Calculated properties

Cr3Si-type Mo₃Sn, Y_{Mo} center, on 1 of 24 sublattice sites
functional: HSE
substitution energy: 0.60 eV

Bi₁₀Se₃ [R3̄m, No. 166], Cl_{Se} center (3-fold site), on 1 of 12 sublattice sites
functional: HSE06+D3(BJ)
remark: doubtful: the k-mesh, or the interpolation on it, may be too coarse
substitution energy: 0.05 eV

Hf₂NbPd₉ [P4/mmm, No. 123], Zr_{Hf} center, on 1 of 4 sublattice sites
functional: GGA-PBEsol
substitution energy: 0.18 eV

ordered GaP₀.₇₅As₀.₂₅ [R3m, No. 160], Cd_{Ga} center (site 6 of 8), on 1 of 24 sublattice sites
functional: HSE
substitution energy: 1.82 eV

Ba₂Ga₃Sn₅ [C222, No. 21], Al_{Sn} center (site 1 of 4), on 1 of 15 sublattice sites
functional: optB88-vdW
remark: doubtful: it includes the strain energy of another functional's geometry
substitution energy: -0.04 eV

Sc₆Ge₂PS₃ [P1̄, No. 2], O_{S} center (site 1 of 2), on 1 of 9 sublattice sites
functional: MACE-MPA-0 (machine-learned potential)
substitution energy: -0.89 eV

ordered LaPd₂In₀.₅Al₀.₅ [P3̄m1, No. 164], Sn_{In} center, on 1 of 4 sublattice sites
functional: rSCAN
remark: doubtful: it includes the strain energy of another functional's geometry
substitution energy: -0.14 eV

Hf₂ZrC₂ [R3̄m, No. 166], Nb_{Zr} center, on 1 of 7 sublattice sites
functional: rev-vdW-DF2
remark: doubtful: it includes the strain energy of another functional's geometry
substitution energy: 0.39 eV

Ca₂RuSi₂ [C2/m, No. 12], Ge_{Si} center (3-fold site), on 1 of 12 sublattice sites
functional: r²SCAN
substitution energy: 0.18 eV

Ru2PtGa4 [I4/mmm], Cu substituting for Pt, 1 in 4
functional: GGA-PBEsol
substitution energy: 0.97 eV

PbZnSe₂ [P6₃mc, No. 186], Ga_{Pb} center, on 1 of 8 sublattice sites
functional: BEEF-vdW
remark: doubtful
substitution energy: 0.59 eV

YAsTe [Pnma, No. 62], Bi_{Te} center, on 1 of 8 sublattice sites
functional: PET-OMAD-S+D3(BJ) (machine-learned potential)
substitution energy: 1.69 eV

SiO₂ [Cmc2₁, No. 36], N_{O} center (site 2 of 5), on 1 of 16 sublattice sites
functional: HSE
substitution energy: 5.36 eV

CaCuF₅ [C2/c, No. 15], Na_{Ca} center, on 1 of 4 sublattice sites
functional: r2SCAN+D3(BJ)-ATM
remark: not the ground state; doubtful: it includes the strain energy of another functional's geometry
substitution energy: 7.04 eV

Ca₂PdAl₃ [P6₃/mmc, No. 194], Na_{Ca} center, on 1 of 12 sublattice sites
functional: OFR2
remark: doubtful: it includes the strain energy of another functional's geometry
substitution energy: 0.86 eV

Ge₂SnF₈ [C2/m, No. 12], H_{F} center (site 3 of 3), on 1 of 24 sublattice sites
functional: rVV10
substitution energy: 3.36 eV

ordered In₀.₈Al₀.₂As₀.₈Sb₀.₂ [I4̄m2, No. 119], Cd_{Al} center, on 1 of 5 sublattice sites
functional: r2SCAN+D3(BJ)-ATM
remark: doubtful: it includes the strain energy of another functional's geometry
substitution energy: 0.98 eV

CdHg₂SeO₆ [P1̄, No. 2], Cl_{O} center (site 1 of 6), on 1 of 24 sublattice sites
functional: HSE
substitution energy: 1.84 eV

WB [C2/c], Pb substituting for W, 1 in 14
functional: r²SCAN
substitution energy: 7.38 eV

Mg₂Cd₄SSe₅ [Pm, No. 6], Sb_{Se} center (site 1 of 5), on 1 of 10 sublattice sites
functional: r2SCAN+D3(BJ)
remark: doubtful: it includes the strain energy of another functional's geometry
substitution energy: 3.08 eV

hexagonal BaTiO₃ [P6₃/mmc, No. 194], Ag_{Ti} center (site 1 of 2), on 1 of 6 sublattice sites
functional: GGA-PBEsol
remark: doubtful: the cell's symmetry or starting geometry may have kept it from a lower structure
substitution energy: 10.92 eV

open-framework Si (Si24) [Cmcm, No. 63], F_{Si} center (site 2 of 3), on 1 of 36 sublattice sites
functional: SevenNet-l3i5 (machine-learned potential)
substitution energy: -1.39 eV

rhombohedral BiAlO₃ [R3c, No. 161], Li_{Bi} center, on 1 of 8 sublattice sites
functional: LAK
remark: doubtful: it includes the strain energy of another functional's geometry
substitution energy: 1.84 eV

Zr₃GaN₂ [P6₃/mmc, No. 194], C_{N} center, on 1 of 12 sublattice sites
functional: PET-MAD-S 1.6 (machine-learned potential)
substitution energy: 1.46 eV